DFT results

bare Rh(111) surface, surface Rh atom (bonded to H and 9 Rh, and to Si of the adsorbate; 0.1 Å above the adsorbate-free surface's top heavy atom) beside reacted SiH2 (split into SiH (on Rh) and H (on Rh)), coverage = 1.01/nm2
functional: r²SCAN ΔSCF on r²SCAN+rVV10 geometries
remark: its lab check passed, but had no case like this; other products may be lower
E_B(Rh 3d5/2) (E_F = 0, calibrated to one experimental line): 307.02 eV
Rh 3d5/2 chemical shift referenced to the substrate's own Rh 3d5/2 line: -0.20 eV
initial-state contribution to the Rh 3d5/2 core-level shift relative to the substrate peak: -0.43 eV
screening component of the substrate-referenced rhodium 3d5/2 binding-energy shift: 0.23 eV